[r²SCAN] cubic Cd4Be3Si3O12Se in P-43n: electron effective mass = 0.42 m_0
[r²SCAN] orthorhombic intermetallic Mg4AgGa2 in Cmmm: ⟨q_Bader⟩(Mg) = 1.48 e, ⟨q_Bader⟩(Ag) = -1.91 e, ⟨q_Bader⟩(Ga) = -2.00 e